Simulation summary

## NbTiSi [P-62m], (10-10)-oriented surface, 11.7 Å thin film
r²SCAN results
mean nearest-neighbour (NN) spacing: 2.571 Å
geometric slab thickness excluding atomic radii: 10.25 Å
shortest nearest-neighbor distance: 2.495 Å

## WNb [Amm2], (110)-oriented surface, 7.8 Å thin film
r²SCAN results
mean nearest-neighbour (NN) spacing: 2.628 Å
geometric slab thickness excluding atomic radii: 6.407 Å
shortest nearest-neighbor distance: 2.529 Å

## WSeTe [C2/m], two-dimensional (2D) nanosheet, 2 layers thick
r2SCAN+D3(BJ) results
mean nearest-neighbour (NN) spacing: 2.614 Å
vertical distance between the top and bottom atoms: 10.56 Å
mean interlayer distance: 6.832 Å

## NiSe, (110) film, about 9 Å thick, with S for the outermost Se
PBEsol results
mean nearest-neighbour (NN) spacing: 2.165 Å
vertical distance between the top and bottom atoms: 8.058 Å
dNN between a substituted site and the rest of the film: 2.081 Å

## AlTiN [I-4m2], (100)-oriented surface, 8.3 Å thin film
r²SCAN results
mean nearest-neighbour (NN) spacing: 2.001 Å
geometric slab thickness excluding atomic radii: 7.185 Å
shortest nearest-neighbor distance: 1.957 Å

## NaIBr2 [P63/mmc], (11-20)-oriented surface, 4.6 Å thin film
HSE06 results
mean nearest-neighbour (NN) spacing: 2.753 Å
geometric slab thickness excluding atomic radii: 3.000 Å
shortest nearest-neighbor distance: 2.712 Å

## Al2Ge2O7 [P21/c], (010)-oriented surface, 9.6 Å thin film
r²SCAN results
mean nearest-neighbour (NN) spacing: 1.757 Å
geometric slab thickness excluding atomic radii: 9.013 Å
shortest nearest-neighbor distance: 1.730 Å

## AlAg2 [P21/m], (010)-oriented surface, 6.0 Å thin film
r²SCAN results
mean nearest-neighbour (NN) spacing: 2.638 Å
geometric slab thickness excluding atomic radii: 4.478 Å
shortest nearest-neighbor distance: 2.622 Å

## In5NiY3, (10-10) slab, around 13 Å in thickness, indices relative to the ordered structure's axes, outermost In exchanged for Cd
PBEsol results
mean nearest-neighbour (NN) spacing: 2.802 Å
vertical distance between the top and bottom atoms: 10.96 Å
dNN between a substituted site and the rest of the film: 2.895 Å

## Al3CuNi2 [P4/mmm], (110)-oriented surface, 4.1 Å thin film
r²SCAN results
mean nearest-neighbour (NN) spacing: 2.447 Å
geometric slab thickness excluding atomic radii: 2.121 Å
shortest nearest-neighbor distance: 2.422 Å

## Ni3Sn [I4/mmm], (100) surface, 5.6 Å film
r²SCAN results
mean nearest-neighbour (NN) spacing: 2.495 Å
geometric slab thickness excluding atomic radii: 4.148 Å
shortest nearest-neighbor distance: 2.435 Å

## Cu2Au7 [P-62m], (10-10)-oriented surface, 6.7 Å thin film
r²SCAN results
mean nearest-neighbour (NN) spacing: 2.666 Å
geometric slab thickness excluding atomic radii: 4.864 Å
shortest nearest-neighbor distance: 2.600 Å

## La6Ru2Zn [C2/m], (010) surface, 7.8 Å film
r²SCAN results
mean nearest-neighbour (NN) spacing: 2.704 Å
geometric slab thickness excluding atomic radii: 5.539 Å
shortest nearest-neighbor distance: 2.330 Å

## Heusler InCu2Gd, (110)-oriented surface, 4.6 Å thin film
PBEsol results
mean nearest-neighbour (NN) spacing: 2.695 Å
geometric slab thickness excluding atomic radii: 2.836 Å
shortest nearest-neighbor distance: 2.655 Å

## Sr2AgAl [P21/m], (010) surface, 11.6 Å film
r²SCAN results
mean nearest-neighbour (NN) spacing: 2.950 Å
geometric slab thickness excluding atomic radii: 9.397 Å
shortest nearest-neighbor distance: 2.535 Å

## ordered Hg0.25Zn0.75S [P3m1], (11-20)-oriented surface, 7.7 Å thin film
HSE06 results
mean nearest-neighbour (NN) spacing: 2.313 Å
geometric slab thickness excluding atomic radii: 6.765 Å
shortest nearest-neighbor distance: 2.253 Å

## Ti2N2O [Cmc21], (010)-oriented surface, 6.0 Å thin film
HSE06 results
mean nearest-neighbour (NN) spacing: 1.787 Å
geometric slab thickness excluding atomic radii: 5.822 Å
shortest nearest-neighbor distance: 1.734 Å

## HfTiSe3Te [Pm], sheet, 1 layer
r2SCAN+D3(BJ) results
mean nearest-neighbour (NN) spacing: 2.618 Å
vertical distance between the top and bottom atoms: 3.318 Å
unit cell dimension a: 3.703 Å
cell length b: 6.436 Å

## Cs3Te2Se2 [P-1], (110)-oriented surface, 13.1 Å thin film
PBEsol results
mean nearest-neighbour (NN) spacing: 2.977 Å
geometric slab thickness excluding atomic radii: 10.88 Å
shortest nearest-neighbor distance: 2.389 Å

## CuCo [P4/nmm], (100)-oriented surface, 3.6 Å thin film
PBEsol results
mean nearest-neighbour (NN) spacing: 2.357 Å
geometric slab thickness excluding atomic radii: 2.163 Å
shortest nearest-neighbor distance: 2.280 Å

## ordered PbS0.5Se0.5 [I41/amd], (110)-oriented surface, 4.2 Å thin film
r²SCAN results
mean nearest-neighbour (NN) spacing: 2.741 Å
geometric slab thickness excluding atomic radii: 2.040 Å
shortest nearest-neighbor distance: 2.710 Å

## Zn3Mg4 [P63/m], (0001)-oriented surface, 6.9 Å thin film
r²SCAN results
mean nearest-neighbour (NN) spacing: 2.776 Å
geometric slab thickness excluding atomic radii: 5.102 Å
shortest nearest-neighbor distance: 2.664 Å

## Rh3TiZr2 [Immm], (001)-oriented surface, 7.3 Å thin film
r²SCAN results
mean nearest-neighbour (NN) spacing: 2.638 Å
geometric slab thickness excluding atomic radii: 4.863 Å
shortest nearest-neighbor distance: 2.565 Å

## BiInTe [Pnma], (010)-oriented surface, 4.4 Å thin film
r²SCAN results
mean nearest-neighbour (NN) spacing: 2.809 Å
geometric slab thickness excluding atomic radii: 2.780 Å
shortest nearest-neighbor distance: 2.782 Å